Formula, Case, Method, Remark, "Electron affinity E_vac − EC (bulk EC, avg. of both faces) [eV]"
a free-standing (001) film of 4 cation layers cut from monoclinic (P21/c) HfO2, with 2 H2O taken up on each face per 26 Å² cell, one-shot HSE06 on r2SCAN+rVV10 orbitals and geometries, not checked against measurements; sensitive to the arrangement of H; the k-mesh can miss a band edge, 1.26